First-principles data

Within r²SCAN+D3(BJ), PtTe in R-3m (-1.6% biaxial strain in the (0001) plane) is found to have a softest optical mode frequency at q = 0 (negative if unstable) of 90.69 cm^-1. Sn2Mo2CGe3 in Pmm2 was studied in DFT (r2SCAN) (remark: doubtful: it relaxed to a cell whose proportions differ from the given one's by over 8%), where its softest optical mode frequency at q = 0 (negative if unstable) equals -68.68 cm^-1. Within DFT-PBEsol, orthorhombic CsSnBr3 in Pnma is found to have a softest optical mode frequency at q = 0 (negative if unstable) of 21.65 cm^-1. KAuS3 in C2/c was studied in DFT (r2SCAN), where its softest optical mode frequency at q = 0 (negative if unstable) equals 13.84 cm^-1. MgCu2In2S5 in Cm was studied in PET-OMAD-S+D3(BJ) (machine-learned potential), where its softest optical mode frequency at q = 0 (negative if unstable) equals 40.92 cm^-1. Within DFT (r2SCAN), Au2CdSnS4 in I-42m is found to have a softest optical mode frequency at q = 0 (negative if unstable) of -41.73 cm^-1. Within DFT-PBEsol, Cu2O in Pn-3m is found to have a softest optical mode frequency at q = 0 (negative if unstable) of 67.88 cm^-1. Ba2CaSb2 in P-3m1 was studied in PET-MAD-S 1.6 (machine-learned potential), where its softest optical mode frequency at q = 0 (negative if unstable) equals 59.28 cm^-1. RaCd2Bi2 in P-3m1 was studied in DFT-PBEsol, where its softest optical mode frequency at q = 0 (negative if unstable) equals 27.76 cm^-1. Y3As2 in R-3m was studied in DFT-PBEsol, where its softest optical mode frequency at q = 0 (negative if unstable) equals 79.15 cm^-1. Within GFN1-xTB (tight binding), cubic TiS2 is found to have a softest optical mode frequency at q = 0 (negative if unstable) of 23.27 cm^-1. In5NP4 in R3m (-3% uniaxial strain along [0001]) was studied in DFT (r2SCAN), where its softest optical mode frequency at q = 0 (negative if unstable) equals 37.17 cm^-1.